compound  case  theory  remark  result
a-SiO2 slab with 4.1 surface OH per nm²  reaction O-H* + Mo(PhEt)2 → O-Mo(PhEt)(PhEt·H)* (Mo(PhEt)2 = bis(ethylbenzene)molybdenum) at a full inhibitor layer of trimethoxy(propyl)silane (bound by Si(nPr)(OMe)3 + H* → SiC5H13O2* + CH4O; 2.8 per nm²), 1.45 nm² cell, gas at 10 Pa  transition-state theory on optB88-vdW//r²SCAN+rVV10  not checked against measurements; an unconfirmed saddle; one patch of a glass that a learned potential made; the slab has a lower form; with estimated vibrations  log10 of the surface reaction rate constant relative to the adsorbed state, k in s⁻¹, T = 250 °C -25.2
bare W(110) surface  reaction Hf(NMe2)4 → C8H23HfN4* + H* (by C-H scission; Hf(NMe2)4 = tetrakis(dimethylamido)hafnium) at a full inhibitor layer of butylphosphonic acid (bound by BuPO3H2 → PC4H10O3* + ½ H2; 5.4 per nm²), less one molecule per cell,, 1.48 nm² cell, gas at 10 Pa  transition-state theory on rev-vdW-DF2//r²SCAN+rVV10  not checked against measurements; from a constrained structure, not a true saddle; the reference layer relaxed to a lower form; with estimated vibrations  log10 of the surface reaction rate constant relative to the adsorbed state, k in s⁻¹, T = 250 °C -34.2
a-Si3N4 slab terminated by NH2 (4.3 nm⁻²) and NH (4.3 nm⁻²)  reaction [C5H7O2]* + RuCp2 → C5H5* + [C5H7O2]Ru(C5H5) (RuCp2 = bis(cyclopentadienyl)ruthenium) at a full inhibitor layer of acetylacetone (enol) (bound by Hacac + NH2* → C5H7O2* + NH3; 3.4 per nm²), 1.16 nm² cell, gas at 10 Pa  transition-state theory on optB88-vdW//r²SCAN+rVV10  not checked against measurements; from a constrained structure, not a true saddle; its edge-sharing tetrahedra may be unusually reactive; one patch of a glass that a learned potential made; the slab has a lower form; with estimated vibrations  log10 of the surface reaction rate constant relative to the adsorbed state, k in s⁻¹, T = 250 °C -53.6
clean (001) surface of C54-TiSi2  reaction Hf(NMe2)4 → Hf(NMe2)3* + NMe2* (Hf(NMe2)4 = tetrakis(dimethylamido)hafnium) at a full inhibitor layer of pyridine (bound by pyridine → C5H4N* + H*; 3.8 per nm²), 1.57 nm² cell, gas at 10 Pa  transition-state theory on rev-vdW-DF2//r²SCAN+rVV10  not checked against measurements; an unconfirmed saddle; the inhibitors move aside, over an unknown barrier; the slab has a lower form; with estimated vibrations  log10 of the surface reaction rate constant relative to the adsorbed state, k in s⁻¹, T = 250 °C -18.2
a-Ta2O5 slab with 4.7 surface OH per nm²  reaction O-[C4H12NSi]* + MoO2Cl2 → O-MoOCl2(O[C4H12NSi])* at a full inhibitor layer of bis(dimethylamino)dimethylsilane (bound by SiMe2(NMe2)2 + H* → SiC4H12N* + C2H7N; 3.1 per nm²), 1.27 nm² cell, gas at 10 Pa  transition-state theory on rev-vdW-DF2//r²SCAN+rVV10  not checked against measurements; one patch of a glass that a learned potential made; the slab has a lower form; with estimated vibrations  log10 of the surface reaction rate constant relative to the adsorbed state, k in s⁻¹, T = 400 °C -4.1
bare Mo(110) surface  reaction Hhfac → hfac* + H* (by O-H scission; Hhfac = hexafluoroacetylacetone (enol)), 1.12 nm² cell, gas at 10 Pa  transition-state theory on optB88-vdW//r²SCAN+rVV10  r2SCAN+rVV10 missed its lab check on sticking probabilities; a lower path may exist; with estimated vibrations  log10 of the surface reaction rate constant relative to the adsorbed state, k in s⁻¹, T = 250 °C 6.3
bare Cu(111)  reaction Hf(NMe2)4 → C8H23HfN4* + H* (by C-H scission; Hf(NMe2)4 = tetrakis(dimethylamido)hafnium) at a full inhibitor layer of butylphosphonic acid (bound by BuPO3H2 → PC4H10O3* + ½ H2; 5.4 per nm²), less one molecule per cell,, 1.48 nm² cell, gas at 10 Pa  transition-state theory on optB88-vdW//r²SCAN+rVV10  not checked against measurements; a surface atom is drawn up, over an unknown barrier; from a constrained structure, not a true saddle; the inhibitors move aside, over an unknown barrier; the reference layer relaxed to a lower form; with estimated vibrations  log10 of the surface reaction rate constant relative to the adsorbed state, k in s⁻¹, T = 250 °C -17.2
a-HfO2 slab with 6.7 surface OH per nm²  reaction HfCl4 → HfCl3* + Cl* at a full inhibitor layer of aniline (bound by aniline + OH* → C6H6N* + H2O; 4.2 per nm²), 1.19 nm² cell, gas at 10 Pa  transition-state theory on rev-vdW-DF2//r²SCAN+rVV10  not checked against measurements; an unconfirmed saddle; one patch of a glass that a learned potential made; other bonds change too; with estimated vibrations  log10 of the surface reaction rate constant relative to the adsorbed state, k in s⁻¹, T = 250 °C -7.4